## rhombohedral Sn5GeSi4 (space group R3m, No. 160), -2% biaxial strain parallel to (11-20)
PET-MAD-S 1.6 (machine-learned potential) results
mean atomic volume: 26.8 Å^3/atom